Nb7ReRh8 (I4/mmm), pair arrangement: intermediate
functional: DFT (r2SCAN)
unit-cell parameter a: 8.002 Å
c: 15.45 Å
shortest Re···Re pair distance d_min: 3.979 Å

Nb5Ni (Cmmm)
functional: DFT-PBEsol
remark: without LO-TO splitting
highest phonon wavenumber at q = 0 (without LO–TO splitting): 253 cm⁻¹

HgSe2Zn (I-42d), (110) surface, 10.4 Å thin film
functional: DFT (LDA)
ionisation energy: 5.69 eV

Ge2Hf2NbTa (Immm), (001) surface, 22.0 Å thin film
functional: DFT (r2SCAN)
work function Φ: 3.14 eV

CrGa3Ti4 (I4/mmm), Ta(Ti), 1 out of 16
functional: hybrid DFT (HSE06)
substitutional energy: 0.88 eV

silicon(IV) selenide (SiSe2) (P2_1/c), Ru(Si) (site 2 of 2), 1 out of 8
functional: rVV10
substitutional energy: 1.78 eV

CuNiTe (P4/nmm), (001) surface, 5.8 Å thin film
functional: DFT-PBEsol
work function Φ: 4.46 eV

SZr2 (P-3m1), Se(S), 1 out of 9
functional: DFT (LDA)
density of states within about 0.4 eV of the Fermi energy: 0.524 states/eV per atom